Within r²SCAN+U, a (001)-oriented Fe(SeO3)F surface (space group P2_1/c, No. 14) (terminated by O over Se) is found to have a mean in-plane tensile surface stress of -0.3 N/m.